Calculated properties

[rev-vdW-DF2//r2SCAN+rVV10] amorphous SiO2 with 4.1 OH per nm², MoO2Cl2 adsorbed on a full inhibitor layer of (diethylamino)trimethylsilane (bound by SiMe3(NEt2) + H* → SiC3H9* + C4H11N; 2.8 per nm²), less one molecule per cell,, 1.45 nm² cell (remark: not checked against measurements; one patch of a glass that a learned potential made; the slab has a lower form): molecular adsorption energy, E(surface + molecule) − E(surface) − E(molecule) = -0.41 eV
[r2SCAN+rVV10] TiN (100), bare, (1-ethyl-1,4-cyclohexadiene)(ethylbenzene)ruthenium adsorbed on a full inhibitor layer of ethanol (bound by EtOH → C2H5O* + ½ H2; 6.7 per nm²), less one molecule per cell,, simulation cell cross-section 1.78 nm² (remark: not checked against measurements; its electronic state is in doubt): molecular adsorption energy, E(surface + molecule) − E(surface) − E(molecule) = -0.78 eV
[rev-vdW-DF2//r2SCAN+rVV10] bare W(110), H2O adsorbed on a full inhibitor layer of methoxytrimethylsilane (bound by SiMe3(OMe) → SiC4H11O* + ½ H2; 2.7 per nm²), 1.48 nm² cell (remark: r2SCAN+rVV10 missed its lab check on layers' densities and losses; some of the layer's molecules broke further as it was packed): molecular adsorption energy, E(surface + molecule) − E(surface) − E(molecule) = -0.35 eV
[HSE06-D3(BJ)//r2SCAN+rVV10] amorphous Al2O3 surface with an OH density of 7.2 nm⁻², Mo(CO)6 adsorbed on a full inhibitor layer of benzotriazole (bound by benzotriazole + OH* → C6H4N3* + H2O; 3.6 per nm²), simulation cell cross-section 1.11 nm² (remark: not checked against measurements; one patch of a glass that a learned potential made; the slab has a lower form): molecular adsorption energy, E(surface + molecule) − E(surface) − E(molecule) = -0.64 eV
[ωB97M-V//r2SCAN+rVV10] a-Si3N4 with 4.3 NH2/nm² and 4.3 NH/nm², dicarbonyl(methylcyclopentadienyl)(nitrosyl)molybdenum adsorbed on a full inhibitor layer of acetic acid (bound by AcOH + NH2* → C2H3O2* + NH3; 4.3 per nm²), less one molecule per cell,, simulation cell cross-section 1.16 nm² (remark: not checked against measurements; one patch of a glass that a learned potential made; the slab has a lower form): molecular adsorption energy, E(surface + molecule) − E(surface) − E(molecule) = -0.97 eV
[rev-vdW-DF2//r2SCAN+rVV10] Ru (0001), bare, triethylaluminium adsorbed on a full inhibitor layer of (dimethylamino)trimethylsilane (bound by SiMe3(NMe2) → SiC5H14N* + ½ H2; 1.9 per nm²), simulation cell cross-section 1.57 nm² (remark: not checked against measurements; the inhibitors move aside, over an unknown barrier): molecular adsorption energy, E(surface + molecule) − E(surface) − E(molecule) = -0.71 eV